{"formula": "zinc monoxide (ZnO)", "case": "Ag–vacancy complex (AgZn–VZn), in its lowest form at each charge", "xc": "HSE06", "remark": "not checked against measurements", "ΔEf (q = -1, EF = E_VBM) at a hydrostatic volume change ΔV/V0 = -1.5% [meV]": 24, "ΔEf (q = -1, EF = E_VBM) at a hydrostatic volume change ΔV/V0 = +1.5% [meV]": -50, "strain-induced shift in formation energy under -2% in-plane biaxial strain on (001), q = -1, EF = E_VBM [meV]": 1, "strain-induced shift in formation energy under +2% in-plane biaxial strain on (001), q = -1, EF = E_VBM [meV]": -140, "change in defect formation energy at -1% strain under uniaxial stress along [100] for charge state -1, most favorable orientation, Fermi level at the VBM [meV]": -25, "change in defect formation energy at +1% strain under uniaxial stress along [100] for charge state -1, most favorable orientation, Fermi level at the VBM [meV]": -55}
{"formula": "c-diindium trioxide", "case": "Mg–Mg complex (MgIn–MgIn), in its lowest form at each charge", "xc": "HSE06", "remark": "not checked against measurements", "change in defect formation energy at -1.5% volumetric strain under hydrostatic deformation, charge state 0 [meV]": -125, "change in defect formation energy at +1.5% volumetric strain under hydrostatic deformation, charge state 0 [meV]": 109, "formation energy shift for q = 0 under -2% in-plane biaxial strain on (001), energetically preferred orientation [meV]": -354, "formation energy shift for q = 0 under +2% in-plane biaxial strain on (001), energetically preferred orientation [meV]": 44, "change in defect formation energy at -1% strain under uniaxial stress along [110] for charge state 0, most favorable orientation [meV]": -89, "change in defect formation energy at +1% strain under uniaxial stress along [110] for charge state 0, most favorable orientation [meV]": 5}
{"formula": "monoclinic hafnium(IV) oxide", "sg": "P2_1/c, No. 14", "case": "Nb–Y complex (NbHf–YHf), in its lowest form at each charge", "xc": "HSE06", "remark": "the supercell may bias an open shell's anisotropy; not checked against measurements", "ΔEf (q = -1, EF = E_VBM) at a hydrostatic volume change ΔV/V0 = -1.5% [meV]": 108, "ΔEf (q = -1, EF = E_VBM) at a hydrostatic volume change ΔV/V0 = +1.5% [meV]": -97, "strain-induced shift in formation energy under -2% in-plane biaxial strain on (001), q = -1, EF = E_VBM [meV]": 263, "strain-induced shift in formation energy under +2% in-plane biaxial strain on (001), q = -1, EF = E_VBM [meV]": -239, "ΔEf (q = -1, EF = E_VBM) at -1% strain under uniaxial stress along [100] [meV]": 71, "ΔEf (q = -1, EF = E_VBM) at +1% strain under uniaxial stress along [100] [meV]": -73}
{"formula": "cubic yttrium sesquioxide", "case": "Al–vacancy complex (AlY–VO), in its lowest form at each charge", "xc": "HSE06", "remark": "not checked against measurements", "change in defect formation energy at -1.5% volumetric strain under hydrostatic deformation, charge state 0 [meV]": -123, "change in defect formation energy at +1.5% volumetric strain under hydrostatic deformation, charge state 0 [meV]": 105, "formation energy shift for q = 0 under -2% in-plane biaxial strain on (001), energetically preferred orientation [meV]": -235, "formation energy shift for q = 0 under +2% in-plane biaxial strain on (001), energetically preferred orientation [meV]": 40, "change in defect formation energy at -1% strain under uniaxial stress along [110] for charge state 0, most favorable orientation [meV]": -61, "change in defect formation energy at +1% strain under uniaxial stress along [110] for charge state 0, most favorable orientation [meV]": 6}
{"formula": "gallium monoarsenide (GaAs)", "case": "Cu–Ga complex (CuGa–GaAs), in its lowest form at each charge", "xc": "HSE06", "remark": "the spin is unsure", "change in defect formation energy at -1.5% volumetric strain under hydrostatic deformation, charge state 0 [meV]": 22, "change in defect formation energy at +1.5% volumetric strain under hydrostatic deformation, charge state 0 [meV]": -30, "formation energy shift for q = 0 under +2% in-plane biaxial strain on (001), energetically preferred orientation [meV]": -112, "change in defect formation energy at -1% strain under uniaxial stress along [110] for charge state 0, most favorable orientation [meV]": -51, "change in defect formation energy at +1% strain under uniaxial stress along [110] for charge state 0, most favorable orientation [meV]": -82}
{"formula": "hafnium(IV) silicate (HfSiO4)", "sg": "I4_1/amd, No. 141", "case": "Al–Ti complex (AlSi–TiHf), in its lowest form at each charge", "xc": "HSE06", "remark": "not checked against measurements", "ΔEf (q = -1, EF = E_VBM) at a hydrostatic volume change ΔV/V0 = -1.5% [meV]": -43, "ΔEf (q = -1, EF = E_VBM) at a hydrostatic volume change ΔV/V0 = +1.5% [meV]": 32, "strain-induced shift in formation energy under -2% in-plane biaxial strain on (001), q = -1, EF = E_VBM [meV]": -290, "strain-induced shift in formation energy under +2% in-plane biaxial strain on (001), q = -1, EF = E_VBM [meV]": 190, "change in defect formation energy at -1% strain under uniaxial stress along [100] for charge state -1, most favorable orientation, Fermi level at the VBM [meV]": -68, "change in defect formation energy at +1% strain under uniaxial stress along [100] for charge state -1, most favorable orientation, Fermi level at the VBM [meV]": 50}
{"formula": "rhombohedral lanthanum aluminium oxide", "case": "Hf at the Al position (HfAl), in its lowest form at each charge", "xc": "HSE06", "remark": "rough, as the host's stress is far from linear; not checked against measurements", "ΔEf (q = +1, EF = E_VBM) at a hydrostatic volume change ΔV/V0 = -1.5% [meV]": 308, "ΔEf (q = +1, EF = E_VBM) at a hydrostatic volume change ΔV/V0 = +1.5% [meV]": -293, "strain-induced shift in formation energy under +2% in-plane biaxial strain on (001), q = +1, EF = E_VBM [meV]": -527, "ΔEf (q = +1, EF = E_VBM) at -1% strain under uniaxial stress along [100] [meV]": 147, "ΔEf (q = +1, EF = E_VBM) at +1% strain under uniaxial stress along [100] [meV]": -41}
{"formula": "gallium mononitride (GaN)", "case": "B–Fe complex (BGa–FeGa), in its lowest form at each charge", "xc": "HSE06", "remark": "not checked against measurements", "ΔEf (q = +1, EF = E_VBM) at a hydrostatic volume change ΔV/V0 = -1.5% [meV]": -133, "ΔEf (q = +1, EF = E_VBM) at a hydrostatic volume change ΔV/V0 = +1.5% [meV]": 119, "strain-induced shift in formation energy under +2% in-plane biaxial strain on (001), q = +1, EF = E_VBM [meV]": 206, "change in defect formation energy at -1% strain under uniaxial stress along [100] for charge state +1, most favorable orientation, Fermi level at the VBM [meV]": -40, "change in defect formation energy at +1% strain under uniaxial stress along [100] for charge state +1, most favorable orientation, Fermi level at the VBM [meV]": 17}
{"formula": "alpha-quartz germanium(IV) oxide", "sg": "P3_121, No. 152", "case": "N–N complex (NO–NO), in its lowest form at each charge", "xc": "HSE06", "remark": "the pair may not be bound; not checked against measurements", "ΔEf (q = -2, EF = E_VBM) at a hydrostatic volume change ΔV/V0 = -1.5% [meV]": 18, "ΔEf (q = -2, EF = E_VBM) at a hydrostatic volume change ΔV/V0 = +1.5% [meV]": -21, "strain-induced shift in formation energy under -2% in-plane biaxial strain on (001), q = -2, EF = E_VBM [meV]": 19, "strain-induced shift in formation energy under +2% in-plane biaxial strain on (001), q = -2, EF = E_VBM [meV]": -80, "change in defect formation energy at -1% strain under uniaxial stress along [100] for charge state -2, most favorable orientation, Fermi level at the VBM [meV]": 14, "change in defect formation energy at +1% strain under uniaxial stress along [100] for charge state -2, most favorable orientation, Fermi level at the VBM [meV]": -13}
{"formula": "aluminium arsenide (AlAs)", "case": "Si–vacancy complex (SiAl–VAs), in its lowest form at each charge", "xc": "HSE06", "remark": "the pair may not be bound; not checked against measurements", "ΔEf (q = +2, EF = E_VBM) at a hydrostatic volume change ΔV/V0 = -1.5% [meV]": -6, "ΔEf (q = +2, EF = E_VBM) at a hydrostatic volume change ΔV/V0 = +1.5% [meV]": -8, "formation energy relative to the unstrained crystal at +2% biaxial strain in the (001) plane, most stable orientation, defect charge +2, Fermi energy at the valence band edge [meV]": 208, "change in defect formation energy at -1% strain under uniaxial stress along [110] for charge state +2, most favorable orientation, Fermi level at the VBM [meV]": 117, "change in defect formation energy at +1% strain under uniaxial stress along [110] for charge state +2, most favorable orientation, Fermi level at the VBM [meV]": 53}